Calculated properties

Within r²SCAN, Ba2NiRhP2 (space group Cmc21) is found to have a V/N of 23.6 Å3/atom.
RaIrGa4 (001) (space group No. 51) was studied in r²SCAN, where its work function equals 2.05 eV.
In8Ga6AlMoF32 (space group No. 12) was studied in HSE06, where its theoretical band-gap energy equals 3.35 eV.
NaCuS2 (space group C2/m) was studied in r²SCAN, where its magnetic moment equals 0.00 Bohr magnetons per atom.
Sc5Se6S2 (100) (space group No. 212) was studied in r²SCAN, where its r2SCAN molecular adsorption energy of H2O equals -1.10 eV.
MoS2 (space group No. 12) was studied in HSE06, where its theoretical band-gap energy equals 0.00 eV.
In experiments on GeS (alpha-SnS type, Pnma), the bulk modulus is 40.7 GPa. Within r2SCAN+rVV10, π-GeS is found to have an incompressibility of 28 GPa.
Within an optimally tuned hybrid (PBE-based, with a spin-orbit correction), BeGa2SiN4 (space group Pna21) is found to have an offset of the lowest direct gap above the band gap, calculated with the optimally tuned hybrid of 0.00 eV.
YTa7O19 (space group No. 188) was studied in r²SCAN, where its crystal density equals 8.29 g/cc, its signed distance to the hull of all other phases (positive above) equals -4 meV/atom and its cohesive energy (E_coh) equals 7.41 eV/atom.
Ga2GeS (space group No. 122) was studied in HSE06, where its theoretical smallest direct gap equals 1.65 eV and its theoretical SOC-corrected band gap equals 1.62 eV.
Rb8WMo8Sb6TeO48 (space group No. 5) was studied in r²SCAN, where its ΔE_f equals -1.98 eV/atom.
Within r²SCAN, V7Te (space group F4132) is found to have a ΔE_f of -0.13 eV/atom.
LaCuGe3 (space group P2/m) was studied in r²SCAN, where its V/N equals 20.2 Å3/atom.
Na10TaGaP6 (space group No. 14) was studied in r²SCAN, where its theoretical band-gap energy equals 1.76 eV.
Pr4Ru3Rh12Hg9B8 (space group No. 65) was studied in r²SCAN, where its V/N equals 16.3 Å3/atom.
K2V2Mo2SiO12 (space group No. 19) was studied in r2SCAN+rVV10, where its magnetic moment equals 0.00 Bohr magnetons per atom.